When perovskite SrTiO3:Ge (1 Ge_Ti per 8 f.u.) (equilibrium R-3 lattice, pseudocubic axes a, b, c from shortest to longest) is calculated with LDA (remark: not checked against measurements; its symmetry isn't settled), the length of lattice vector a is 3.843 Å, the b-axis length is 3.843 Å, the unit cell parameter c is 3.843 Å, the formula-unit volume is 56.77 Å3, the mean bridging-anion bond angle between neighbouring octahedra is 171.5 ° and the max(abs(α − 90°), abs(β − 90°), abs(γ − 90°)) is 0.1 °.
When an O atom (bonded to 1 In, 1 Ga and 1 Zn; 2.52 Å from the defect) at interstitial H (charge +1; as a hydroxyl; nearest metals Zn at 2.3 Å, Zn at 2.3 Å, Zn at 2.5 Å, In at 2.6 Å and Ga at 2.9 Å) in amorphous InGaZnO4 is calculated with HSE06 on r2SCAN geometries (remark: such values missed their lab check; a learned potential made the glass), the nuclear quadrupole coupling constant C_Q of ¹⁷O is 5.60 MHz.
When Si2H6 adsorbed on fluorinated α-Al2O3(0001), with 15.3 bridging F per nm² (coverage 0.73 per nm², intact) is calculated with ωB97M-V//r2SCAN+rVV10 (remark: not checked against measurements), the ΔE_ads (negative means binding) is -0.25 eV.
We ran r2SCAN+rVV10 on the reaction [C2H3O2]* + MoCl5 → Cl* + [C2H3O2]MoCl4 at a full inhibitor layer of acetic acid (bound by AcOH + OH* → C2H3O2* + H2O; 3.4 per nm²), less one molecule per cell, on amorphous SiO2 with 4.1 OH/nm² (1.45 nm² surface unit cell) (remark: not checked against measurements; an unconfirmed saddle; one patch of a glass that a learned potential made; the slab has a lower form) and found that its transition-state energy relative to the separated reactants is 0.51 eV and its activation energy from the adsorbed state is 1.65 eV.
When the reaction In(CH3)3(g) + NH2* → NH(In(CH3)2)* + CH4(g) (exchange with a surface group; the two bonds swap partners) at a surface Ga atom on otherwise hydrogen-covered GaN(0001) surface (0.75 ML H coverage, H on an adjacent Ga, 1.05 nm² surface cell) is calculated with rev-vdW-DF2//r2SCAN+rVV10 (remark: not checked against measurements; the surface rearranged as it relaxed), the net reaction energy including product desorption, from separated reactants to separated products is -0.70 eV, the reaction energy from separated reactants to adsorbed products, before desorption is -0.88 eV and the desorption energy of the gaseous product is 0.18 eV.
When lithium incorporated on the hafnium sublattice (Li(Hf)) in monoclinic HfO2 in P21/c (charge -2, spin 1/2, about C1 symmetry, nucleus: Hf with 7 O at 2.04 to 2.22 Å, 2.21 Å from the atom with the most spin) is calculated with PBEsol on HSE06 geometries (remark: this charge is never the stable one; the isotropic part lacks core polarization), the A_iso(¹⁷⁷Hf) is -15.1 MHz and the axial hyperfine constant b of hafnium-177 with A∥ = a + 2b is -0.48 MHz.
When the gas-phase reaction MoCl5(NiPr2) → MoCl5 + NiPr2 is calculated with a collision-limit estimate on ωB97M-V//PBE0-D3(BJ) (remark: not checked against measurements; unsure, as CCSD(T) disagrees; spin-contaminated), the upper limit of log10 k∞ (k∞ in s⁻¹) at 200 °C is 11.3 and the upper limit of log10 k∞ (k∞ in s⁻¹) at 300 °C is 12.8.
We ran optB88-vdW//r2SCAN+rVV10 on an inhibitor layer of octylphosphonic acid (bound by OctPO3H2 → PC8H18O3* + ½ H2) on clean (111) facet of Cu (1.48 nm² surface unit cell) (remark: r2SCAN+rVV10 missed its lab check on layers' densities and losses) and found that its saturation packing density, limited by available sites or by a loss of over 1.4 eV in energy gain relative to the first molecule is 5.4 molecules per nm².